formula, case, functional, remark, "solute segregation energy, referenced to an interstitial site in bulk Rh (negative values favour segregation) [eV]"
"B in fcc Rh at the Σ = 11 symmetric tilt boundary, GB plane (113), rotation axis [1-10]", "substituting for Rh 0.3 Å from the boundary plane, one solute atom per 0.84 nm²", r2SCAN, this method missed its lab check; the solute relaxes over 1 Å off that site, 0.45